{"formula": "an isolated pair of neutral N and Nb atoms", "case": "lowest electronic state found, relative to the separate atoms", "xc": "scalar-relativistic r2SCAN", "remark": "not checked against measurements", "interatomic potential energy U(r) at r = 0.45 Å [eV]": 813.9, "interatomic potential energy U(r) at r = 0.5 Å [eV]": 604.8, "interatomic potential energy U(r) at r = 0.6 Å [eV]": 347.6, "interatomic potential energy U(r) at r = 0.7 Å [eV]": 200.3, "interatomic potential energy U(r) at r = 0.8 Å [eV]": 112.8, "interatomic potential energy U(r) at r = 0.9 Å [eV]": 61.91}
{"formula": "free pair of neutral lithium and iron atoms", "case": "lowest-energy state found, with respect to the isolated atoms", "xc": "scalar-relativistic CCSD(T)", "remark": "not checked against measurements", "interatomic potential energy U(r) at r = 1.3 Å [eV]": 4.006, "interatomic potential energy U(r) at r = 1.4 Å [eV]": 2.700, "interatomic potential energy U(r) at r = 1.5 Å [eV]": 1.772, "interatomic potential energy U(r) at r = 1.6 Å [eV]": 1.094, "interatomic potential energy U(r) at r = 1.8 Å [eV]": 0.246, "interatomic potential energy U(r) at r = 2 Å [eV]": -0.163}
{"formula": "free pair of neutral phosphorus and tin atoms", "case": "lowest-energy state found, with respect to the isolated atoms", "xc": "scalar-relativistic PBE0", "remark": "not checked against measurements", "interatomic potential energy U(r) at r = 0.6 Å [eV]": 816.5, "interatomic potential energy U(r) at r = 0.7 Å [eV]": 497.5, "interatomic potential energy U(r) at r = 0.8 Å [eV]": 299.8, "interatomic potential energy U(r) at r = 0.9 Å [eV]": 184.5, "interatomic potential energy U(r) at r = 1 Å [eV]": 117.4, "interatomic potential energy U(r) at r = 1.1 Å [eV]": 76.75}
{"formula": "an isolated pair of neutral He and Y atoms", "case": "lowest electronic state found, relative to the separate atoms", "xc": "scalar-relativistic CCSD(T)", "remark": "not checked against measurements", "interatomic potential energy U(r) at r = 0.3 Å [eV]": 706.1, "interatomic potential energy U(r) at r = 0.35 Å [eV]": 511.4, "interatomic potential energy U(r) at r = 0.4 Å [eV]": 378.0, "interatomic potential energy U(r) at r = 0.45 Å [eV]": 282.2, "interatomic potential energy U(r) at r = 0.5 Å [eV]": 212.6, "interatomic potential energy U(r) at r = 0.6 Å [eV]": 125.2}
{"formula": "free pair of neutral sodium and xenon atoms", "case": "lowest-energy state found, with respect to the isolated atoms", "xc": "scalar-relativistic MP2", "remark": "not checked against measurements", "interatomic potential energy U(r) at r = 3.25 Å [eV]": 0.130, "interatomic potential energy U(r) at r = 3.5 Å [eV]": 0.076, "interatomic potential energy U(r) at r = 3.75 Å [eV]": 0.042}
{"formula": "free pair of neutral lithium and lead atoms", "case": "lowest-energy state found, with respect to the isolated atoms", "xc": "scalar-relativistic CCSD(T)", "remark": "not checked against measurements; lacks spin-orbit coupling, which matters here", "interatomic potential energy U(r) at r = 0.7 Å [eV]": 157.8, "interatomic potential energy U(r) at r = 0.8 Å [eV]": 100.2, "interatomic potential energy U(r) at r = 0.9 Å [eV]": 64.33, "interatomic potential energy U(r) at r = 1 Å [eV]": 42.05, "interatomic potential energy U(r) at r = 1.1 Å [eV]": 28.03, "interatomic potential energy U(r) at r = 1.2 Å [eV]": 19.02}
{"formula": "an isolated pair of neutral Si and S atoms", "case": "lowest electronic state found, relative to the separate atoms", "xc": "scalar-relativistic CCSD(T)", "remark": "not checked against measurements", "interatomic potential energy U(r) at r = 0.125 Å [eV]": 11289.4, "interatomic potential energy U(r) at r = 0.15 Å [eV]": 8269.0, "interatomic potential energy U(r) at r = 0.2 Å [eV]": 4800.5, "interatomic potential energy U(r) at r = 0.25 Å [eV]": 3016.6, "interatomic potential energy U(r) at r = 0.3 Å [eV]": 2032.9, "interatomic potential energy U(r) at r = 0.4 Å [eV]": 1101.3}
{"formula": "an isolated pair of neutral Ge and Hg atoms", "case": "lowest electronic state found, relative to the separate atoms", "xc": "scalar-relativistic CCSD(T)", "remark": "not checked against measurements", "interatomic potential energy U(r) at r = 0.9 Å [eV]": 342.0, "interatomic potential energy U(r) at r = 1 Å [eV]": 215.8, "interatomic potential energy U(r) at r = 1.1 Å [eV]": 135.3, "interatomic potential energy U(r) at r = 1.2 Å [eV]": 85.34, "interatomic potential energy U(r) at r = 1.3 Å [eV]": 54.25, "interatomic potential energy U(r) at r = 1.4 Å [eV]": 34.66}